Simulation summary

[r2SCAN meta-GGA] interface between bcc molybdenum (110) and fcc iridium (111), lowest-energy arrangement of 3 small cells, stack read upward, surface cells matched 14:15, imposed strain up to 1.1%, close-packed-row misorientation 11°, two-plane interfacial mixing by random swaps of ~50% of those planes' atoms (remark: the mixing is imposed, and needn't be stable): shortest Mo-Ir distance (between the lower Mo and the upper Ir) = 2.54 Å